crystal & space group & method & volume [Å³ per atom] \\
\hline
Cs$_{2}$LiCrF$_{6}$ & Fm-3m & r2SCAN+U & 15.6 \\
RbNiFeF6 & P-6m2 & r2SCAN & 15.5 \\
Sc$_{2}$Mn$_{3}$Al & P6$_{3}$/mmc & r2SCAN & 17.3 \\
Li$_{2}$MnSn & Fm-3m & PBE & 16.6 \\
Sr$_{3}$Ga$_{2}$P$_{4}$ & C2/c & r2SCAN & 25.0 \\
MnSb2 & I4/mcm & PBE & 21.1 \\
MoOsAl$_{2}$ & P4mm & PBE & 14.6 \\
lithium borohydride (LiBH$_{4}$) & P6$_{3}$mc & r2SCAN & 7.9 \\